nitrided SiO₂ on the (0001) and (000-1) faces of 4H-SiC, Si atom (bonded to 4 O at 1.59 to 1.66 Å; 2.4 Å from the defect's centre; 3.1 Å into the amorphous SiO2 from the interface at the C face (000-1) of 4H-SiC) at an O vacancy (charge +1; spin moment 1 μB; 5.4 Å into the amorphous SiO2 from the interface at the C face (000-1) of 4H-SiC) in a stack by HSE06 ΔSCF (remark: atoms' shifts narrowly missed their lab check; one small model of the interface; the mean of any spin-split line; the carrier is trapped on other atoms nearby; the frozen core made Si's shifts 12% too large in test molecules) => Si 2p core-level shift relative to the same atom in the defect-free structure 0.13 eV